TiWS2Te2 in P-6m2, -1% uniaxial strain along [11-20] | r2SCAN (remark: doubtful: the cells may be in different spin or electronic states, so their differences needn't come from the stated change) | net magnetic moment μ 0.00 μB per atom
LiLu₂RuO₆ in P2₁/c | LDA | net magnetic moment μ 0.30 μB per atom
ZrMn₃CoCu in R3m | r2SCAN (remark: doubtful: it relaxed to a cell whose proportions differ from the given one's by over 8%) | net magnetic moment μ 1.76 μB per atom
Mg2Mn2SeTe3 in P-4m2, on the lattice of Mg2Zn2SeTe3 | r2SCAN | net magnetic moment μ 1.25 μB per atom